At the HSE06 level, Co<sub>2</sub>Pt<sub>2</sub>Ni<sub>3</sub> (C2/m, #12) (remark: doubtful: it relaxed to a cell whose proportions differ from the given one's by over 8%) shows a density of states within about 0.2 eV of the Fermi level of 0.298 states/eV per atom, a spin polarisation near the Fermi level of -24.18 % and a largest spin moment on one atom of 2.342 μB.
According to PBEsol+DMFT, MnCu<sub>2</sub>Ga (Fm-3m, #225) (initially I4/mmm) has a largest lasting moment of a d shell in the paramagnet of 3.447 μB and a largest instantaneous moment of a d shell of 3.598 μB.